Simulation summary

Task: estimate the AM05 result for Ge4 Mo2 Si2 W1 (space group Fmm2).
Answer: D(E) averaged from about 0.4 eV below to about 0.4 eV above EF 0.205 states/eV per atom